Calculated properties

Within HSE06-D3(BJ)//r2SCAN+rVV10, the etch step F2(g) → F (on a further Si and a further Si) + F (on a further Si), with the surface's Si-Si parted (the first reaction of F2 near the Sn-Si back bond of (*Si)SnF3; once the site has reacted with 2 F2; Sn in place of the reacting Si atom) on (2×1) Si(100) with one fluorine atom chemisorbed on each atom of the surface dimers (simulation cell of 1.18 nm²) (remark: its k-points omit Γ, so the gap may be too wide) is found to have a calculated band gap of the thin slab before the reaction step, including surface states of 2.09 eV, a highest occupied orbital energy of the initial slab on the absolute vacuum scale of -7.55 eV, an energy of the lowest unoccupied state of the initial slab, referenced to vacuum of -5.46 eV and a calculated HOMO–LUMO gap of the thin slab with the reaction products adsorbed, including surface states of 1.47 eV. Within scalar-relativistic LDA, an isolated system of one neutral germanium atom and one neutral indium atom (lowest-energy electronic solution found, vs. two non-interacting atoms) (remark: not checked against measurements) is found to have an interaction energy at a separation of 0.3 Å of 9559.9 eV, an interaction energy at a separation of 0.35 Å of 6413.6 eV, an interaction energy at a separation of 0.4 Å of 4517.0 eV, an interaction energy at a separation of 0.5 Å of 2285.5 eV, an interaction energy at a separation of 0.6 Å of 1244.3 eV and an interaction energy at a separation of 0.7 Å of 736.5 eV. Within PBEsol ΔSCF on r2SCAN+rVV10 geometries, a surface Ru atom (bonded to 9 Ru, and to C of the adsorbate; level with the adsorbate-free surface's top heavy atom) beside intact adsorbed HfCp2Me2 on uncovered (0001) face of ruthenium (areal coverage of 0.99 per square nanometer) (remark: its lab check passed, but had no case like this; at best metastable, as a reacted form is lower) is found to have a Ru 3d5/2 BE (vs. EF, one-point calibration to experiment) of 279.74 eV and a XPS chemical shift of Ru 3d5/2 from the substrate component of -0.25 eV. Within PBE0-D3(BJ), the gas-phase reaction Ru(MeCp)(dmpd) + NH3 → Ru(MeCp)(NH2) + Hdmpd (dmpd: 2,4-dimethylpentadienyl) is found to have an imaginary frequency of the transition state (absolute value) of 956 cm-1, a N···H separation in the TS structure for the bond undergoing scission of 1.439 Å, a Ru···C separation in the TS structure for the bond undergoing scission of 3.454 Å, a TS C-H bond distance (bond being made) of 1.275 Å and a TS Ru-N bond distance (bond being made) of 2.068 Å.